Task: estimate the DFT-r2SCAN result for Nb3Sb (space group Pm-3n).
Answer: bulk modulus B0 181 GPa

Q: What does PET-OMAD-S (machine-learned potential) give for In₅N₂P₃ (space group Imm2)?
A: The bulk modulus B0 is 81 GPa.

Task: estimate the PET-OMat-S (machine-learned potential) result for Mn₂Co₂Al₃In (space group Fmmm).
Answer: bulk modulus B0 128 GPa

Task: estimate the rigid-ion Morse (force field) result for ordered Ge₀.₅Sn₀.₅O₂ (space group Pmmm).
Answer: bulk modulus B0 244 GPa

Task: estimate the MACE-MPA-0 (machine-learned potential) result for ordered Cs₀.₂₅K₀.₅Na₀.₂₅ (space group P4/mmm).
Answer: bulk modulus B0 4 GPa

Task: estimate the SevenNet-0 (machine-learned potential) result for Mg₂AgCuAs₂ (space group P-4m2).
Answer: bulk modulus B0 76 GPa

Task: estimate the PET-OMat-S+D3(BJ) (machine-learned potential) result for In₆Ga₂Se₅S₃ (space group Pm).
Answer: bulk modulus B0 29 GPa

Task: estimate the MACE-MPA-0+D3(BJ) (machine-learned potential) result for La₄Pt₄Bi₃Sb (space group P-43m).
Answer: bulk modulus B0 94 GPa

Task: estimate the DFT-r2SCAN result for ordered BaI₀.₂₅Cl₁.₇₅ (space group Pm).
Answer: bulk modulus B0 33 GPa

Q: What does PET-OMat-S (machine-learned potential) give for In₄AlGaAs₂Sb₄ (space group Cm)?
A: The bulk modulus B0 is 43 GPa.

Task: estimate the DFT-r2SCAN result for ordered Sn₀.₂₅Si₀.₂₅Ge₀.₅ (space group P-4m2).
Answer: bulk modulus B0 68 GPa

Task: estimate the PET-MAD-S 1.6 (machine-learned potential) result for ScInGaAlS₆ (space group Cm).
Answer: bulk modulus B0 35 GPa

Task: estimate the PET-OMat-S (machine-learned potential) result for Li₄MgBi₃ (space group I4/mmm).
Answer: bulk modulus B0 34 GPa

Task: estimate the PET-OMat-S+D3(BJ) (machine-learned potential) result for ordered In₀.₇₅Ga₀.₂₅Sb (space group P-43m).
Answer: bulk modulus B0 44 GPa

Q: What does PET-MAD-S 1.6 (machine-learned potential) give for W2MoSiGe5 (space group C2)?
A: The bulk modulus B0 is 173 GPa.

Task: estimate the DFT-PBEsol result for PtPdSi (space group P-62m).
Answer: bulk modulus B0 224 GPa

Task: estimate the MEAM (force field) result for L12 NiPt3 (space group Pm-3m).
Answer: bulk modulus B0 263 GPa

Q: What does PET-OMAD-S (machine-learned potential) give for ordered NbAs₀.₅P₀.₅ (space group Imm2)?
A: The bulk modulus B0 is 167 GPa.

Q: What does PET-OMat-S (machine-learned potential) give for Ga₂Al₂As₃Bi (space group Pm)?
A: The bulk modulus B0 is 53 GPa.

Task: estimate the DFT-r2SCAN result for HfSc3N4 (space group Pm-3m).
Answer: bulk modulus B0 234 GPa

Q: What does PET-OMat-S (machine-learned potential) give for Au3Y3Se5S (space group R3)?
A: The bulk modulus B0 is 33 GPa.

Task: estimate the PET-MAD-S 1.6 (machine-learned potential) result for WMo₂Si₆ (space group C222).
Answer: bulk modulus B0 187 GPa

Task: estimate the MACE-MPA-0 (machine-learned potential) result for PtPdSi₂ (space group P2₁/m).
Answer: bulk modulus B0 164 GPa

Q: What does DFT-r2SCAN give for HfGeO₄ (space group Cmmm)?
A: The bulk modulus B0 is 238 GPa.
Experimentally, HfGeO4 (I41/a) has a bulk modulus of 242 GPa.

Q: What does Stillinger-Weber (force field) give for ordered CdSe₀.₅Te₀.₅ (space group P3m1)?
A: The bulk modulus B0 is 47 GPa.

Q: What does MACE-MPA-0 (machine-learned potential) give for HfTiGeSi₃ (space group C2)?
A: The bulk modulus B0 is 145 GPa.

Q: What does SevenNet-0 (machine-learned potential) give for Sc₂OSSe (space group P6₃mc)?
A: The bulk modulus B0 is 90 GPa.

Task: estimate the PET-OMat-S (machine-learned potential) result for Zn₅S₂Se₂Te (space group I-4m2).
Answer: bulk modulus B0 57 GPa

Q: What does MACE-MPA-0 (machine-learned potential) give for Ti₂VW₃N₆ (space group Imm2)?
A: The bulk modulus B0 is 361 GPa.

Q: What does DFT (LDA) give for SnPb₃Se₄ (space group Pm-3m)?
A: The bulk modulus B0 is 61 GPa.

Q: What does DFT-PBE give for MgZnSn2O6 (space group R3)?
A: The bulk modulus B0 is 141 GPa.

Q: What does PET-OMat-S (machine-learned potential) give for Hf₅ZrNi₃Pt₃Ge₆ (space group Pmm2)?
A: The bulk modulus B0 is 140 GPa.